According to PBEsol on rescaled r2SCAN geometries, C trapped at a vacancy of B in TiB2 in P6/mmm (C next to 3 B) (remark: not checked against measurements) has an interstitial C–vacancy binding energy without zero-point correction (positive = attractive) of 8.03 eV and an E_b(C–vacancy) for interstitial C (positive = bound, incl. r²SCAN ZPE) of 8.03 eV.
According to HSE06 on r2SCAN geometries, an O atom (bonded to 2 Ga at 1.79 to 1.82 Å) in amorphous In-Ga-O with In:Ga = 1:5 (melt-quench model no. 4, without defects) (remark: such values missed their lab check; a learned potential made the glass) has a NQCC C_Q for ¹⁷O of -6.93 MHz.
According to HSE06, Tc on Ge's site in rutile GeO2 in P42/mnm (in its lowest form at each charge) (remark: the supercell may bias an open shell's anisotropy; not checked against measurements) has a change in formation energy per unit tensile biaxial strain in the (001) plane for charge state +2 with the Fermi level at the valence band maximum of -73 meV/% and a strain sensitivity of the charged-state formation energy at the VBM, q = +2, uniaxial tensile stress along [100], signed per unit tensile strain of -20 meV/%.
At the DD-PBE0 on HSE06 geometries level, a substitutional gallium impurity at the aluminum site neighboring a substitutional oxygen impurity at the nitrogen site in w-AlN (charge 0, spin 1/2, about Cs symmetry, nucleus: Al with 4 N at 1.87 to 1.90 Å, 6.27 Å from the atom with the most spin, mean of 2 alike) (remark: this charge is never the stable one) shows a ²⁷Al quadrupolar coupling constant of 2.21 MHz and a ∫(ρ↑ − ρ↓) dV over the atom's Voronoi cell of 0.002 electrons.
According to PBEsol ΔSCF on r2SCAN+rVV10 geometries, a Br atom (in a molecule with no bond to the surface; bonded to Ti; one of 4 alike) of intact adsorbed TiBr4 on a-SiO2 (4.1 OH/nm²) (0.69 nm⁻² coverage) (remark: its lab check passed, but had no case like this; one small patch, and a learned potential made the glass; the surface is metastable, as it has a lower form) has a Br 3d5/2 binding energy (referenced to the vacuum level of the adsorbate-free surface, calibrated to one measured line) of 75.26 eV.
According to TASK, oxygen vacancy (V_O) close to the interface between amorphous La2O3 and amorphous SiO2 (d = 2.4 Å from interface 1 into a-La2O3, local coordination 3 × La) (remark: one site in one model; the same calculation in HSE06 missed its lab check) has a Fermi level above the amorphous La2O3 VBM at which charge states +1 and 0 have equal formation energy of 3.76 eV.
According to RPBE + harmonic transition-state theory on rescaled rev-vdW-DF2 geometries and vibrations, H diffusing outward at the Pt(111) surface (10.6 hydrogen atoms per square nanometre adsorbed (5 per cell), the most weakly bound one diffusing from its most stable site between 2.15 and 4.3 Å deep to its most stable site up to 2.15 Å deep, the others staying on the surface, tunnelling not included) (remark: not checked against measurements) has a decadic logarithm of the 200 °C rate coefficient in s⁻¹ of 12.3, a decadic logarithm of the 300 °C rate coefficient in s⁻¹ of 12.5 and a decadic logarithm of the 400 °C rate coefficient in s⁻¹ of 12.6.
According to HSE06 on r2SCAN geometries, O_i at the Lomer dislocation in C in #227 (Burgers vector 1/2⟨110⟩, line along ⟨110⟩, glide plane (001), core structure: 5/7 ring, one defect per 10.1 Å of line) (remark: not checked against measurements; the crystal between the cell's cores is strongly sheared) has a most stable charge state at the dislocation core with the Fermi level at mid-gap of 0.00 e and a ground-state charge of the defect in bulk material away from the dislocation, E_F at the middle of the band gap of 0.00 e.